First-principles data

## zinc-blende GaP (F-43m), N on P's site next to a vacancy of P, charge +3, Cs symmetry
PBEsol at r2SCAN's lattice results
d_min(N–Ga) at the defect (64-atom host supercell, 1 k-point): 1.951 Å